DFT results

Calculations on CsCdAuS2 [Cmme] with r2SCAN+rVV10 yield a magnetic moment per atom of 0.00 μ_B/atom. With r²SCAN, we obtain for CuCdGaS$_3$ [C222$_1$] a magnetic moment per atom of 0.00 μ_B/atom. With r²SCAN, we obtain for Mg$_2$ZrO$_4$ [C2/m] a magnetic moment per atom of 0.00 μ_B/atom. Calculations on Ho$_2$NiMnO$_6$ [P2$_1$/c] with r2SCAN+U (remark: 4f moments left out) yield a magnetic moment per atom of 0.50 μ_B/atom. Calculations on Ni$_2$Pd [I4$_1$/amd] with r²SCAN yield a magnetic moment per atom of 0.67 μ_B/atom. With r²SCAN, we obtain for cubic ruthenium tetroxide a magnetic moment per atom of 0.00 μ_B/atom. With r2SCAN+rVV10, we obtain for BaIn [Cmcm] a magnetic moment per atom of 0.00 μ_B/atom. With r²SCAN, we obtain for Y$_2$Ti$_2$O$_5$S$_2$ (YTOS) [I4/mmm] a magnetic moment per atom of 0.00 μ_B/atom. Calculations on ScTe$_2$ [P$\bar{3}$m1] with r2SCAN+rVV10 yield a magnetic moment per atom of 0.00 μ_B/atom. With r2SCAN+U, we obtain for Ba$_2$V$_2$O$_7$ (barium pyrovanadate) [P$\bar{1}$] a magnetic moment per atom of 0.00 μ_B/atom. With r²SCAN, we obtain for Fe$_4$Al$_3$Si [P$\bar{1}$] a magnetic moment per atom of 0.00 μ_B/atom. Calculations on Mo$_9$Se$_{11}$ [Cmcm] with r²SCAN (remark: the magnetic order is undecided) yield a magnetic moment per atom of 0.00 μ_B/atom. With r2SCAN+rVV10, we obtain for Ag$_{18}$Bi$_5$WSe$_{18}$ [P1] a magnetic moment per atom of 0.07 μ_B/atom. With HSE06, we obtain for M'-yttrium tantalate [P2/c] a magnetic moment per atom of 0.00 μ_B/atom. Calculations on CdAsP [I212121] with HSE06 yield a magnetic moment per atom of 0.00 μ_B/atom. Calculations on HgCd$_3$Te$_4$ [I$\bar{4}$2m] with HSE06+D3 yield a magnetic moment per atom of 0.00 μ_B/atom. Calculations on SrAgTeF [P4/nmm] with r2SCAN+rVV10 yield a magnetic moment per atom of 0.00 μ_B/atom. Calculations on Y3GaC [Pm-3m] with r²SCAN yield a magnetic moment per atom of 0.00 μ_B/atom. Calculations on Ba$_8$Zn$_7$Tc(CO$_3$)$_8$F$_{16}$ [P$\bar{6}$] with PBE0 (remark: the magnetic order is undecided) yield a magnetic moment per atom of 0.05 μ_B/atom. Calculations on LuBi16Mg7O48 [Fmmm] with r2SCANh yield a magnetic moment per atom of 0.00 μ_B/atom. Calculations on Al$_4$SbAs$_3$ [P$\bar{4}$3m] with HSEsol yield a magnetic moment per atom of 0.00 μ_B/atom. With r²SCAN, we obtain for Ca$_{12}$V$_7$TcO$_{32}$ [P1] (remark: the magnetic order is undecided) a magnetic moment per atom of 0.04 μ_B/atom. Calculations on Mo$_4$Ni$_2$C [Fd$\bar{3}$m] with r²SCAN yield a magnetic moment per atom of 0.00 μ_B/atom. With r2SCAN+U, we obtain for NaLi23Mn4Cl32 [C2/m] (remark: the magnetic order is undecided) a magnetic moment per atom of 0.00 μ_B/atom.